Calculated properties

In1 Na1 O2 (R-3m, #166), uniaxial strain ε = -0.5% along [0001]; mBJ (remark: doubtful); directional harmonic mean hole mass ⟨1/mh*⟩⁻¹ 1.863 m_e
Al2 Mg1 Se4 (Fd-3m, #227); PBE; directional harmonic mean hole mass ⟨1/mh*⟩⁻¹ 0.642 m_e
Mg3 P2 (P-3m1, #164); AM05; directional harmonic mean hole mass ⟨1/mh*⟩⁻¹ 0.292 m_e
β-cristobalite SiO2 (I-42d, #122), +2% biaxial strain in (001), no Poisson relaxation; LDA; directional harmonic mean hole mass ⟨1/mh*⟩⁻¹ 2.523 m_e; E(ε) − E(0) 1.535 meV/atom; mean biaxial stress (tension positive) 0.906 GPa
zinc-blende BP (F-43m, #216), uniaxial strain ε = +0.8% along [001]; PBE+D3(BJ); directional harmonic mean hole mass ⟨1/mh*⟩⁻¹ 0.285 m_e; E(ε) − E(0) 0.736 meV/atom; applied uniaxial stress (σ > 0 for tension) 2.600 GPa
GaAl3N4 (P3m1); PBE; directional harmonic mean hole mass ⟨1/mh*⟩⁻¹ 0.688 m_e
C1 N1 Na1 O1 (R3m, #160); optB88-vdW; directional harmonic mean hole mass ⟨1/mh*⟩⁻¹ 2.387 m_e
H1 In1 O2 (Pmn21, #31); r2SCAN+rVV10; directional harmonic mean hole mass ⟨1/mh*⟩⁻¹ 1.096 m_e